1. Se<sub>2</sub>O (C2, No. 5): r²SCAN+D3(BJ) hole effective mass m<sub>h</sub>* harmonically averaged over directions 1.171 mₑ, polycrystalline shear modulus in the Voigt-Reuss-Hill approximation 14.89 GPa, Young's modulus E in the Hill approximation 36.52 GPa, ν<sub>VRH</sub> 0.226, longitudinal sound speed in the polycrystalline material 2.954 km/s
2. InSc<sub>4</sub>N<sub>5</sub> (I4/m, No. 87), -0.75% biaxial strain in the (001) plane: PBEsol hole effective mass m<sub>h</sub>* harmonically averaged over directions 0.439 mₑ, strain energy 1.851 meV per atom, average in-plane stress (σ<sub>xx</sub> + σ<sub>yy</sub>)/2 (tensile > 0) -3.281 GPa
3. LuSbO<sub>4</sub> (I4<sub>1</sub>/amd, No. 141): PBEsol (remark: doubtful) hole effective mass m<sub>h</sub>* harmonically averaged over directions 0.885 mₑ
4. YAlCO (P6<sub>3</sub>mc, No. 186): revTPSS hole effective mass m<sub>h</sub>* harmonically averaged over directions 0.609 mₑ, median optical transition energy 5.143 eV